DFT results

Compound  Space group  System  Functional  Remark  top zone-centre optical mode [cm^-1]  measured
PdCd2  P-3m1  -  r2SCAN  without LO-TO splitting  171  -
In4Sb3Bi  P-43m  +1.5% biaxial strain in the (001) plane  MACE-MPA-0 (machine-learned potential)  without LO-TO splitting  166  -
α-platinum dioxide  P-3m1  -  PET-MAD-S 1.6+D3(BJ) (machine-learned potential)  without LO-TO splitting  567  highest zone-centre phonon = 560 cm⁻¹ (α, Eg, highest of Raman-active modes only, Raman scattering)
Ba4Zn3AgGe4  I-42m  -  optB88-vdW  without LO-TO splitting  166  -
iron digermanide  I4/mcm  under 3 GPa pressure  MACE-MPA-0 (machine-learned potential)  without LO-TO splitting  265  -
LiNCO  Cmcm  -  r2SCAN  without LO-TO splitting  2230  -
stannite Cu2HgGeTe4  -  in the Cu2HgSnTe4 lattice  PBEsol  without LO-TO splitting  203  -
Ca2ScTaO6  I4/m  -  MACE-MPA-0 (machine-learned potential)  without LO-TO splitting  821  -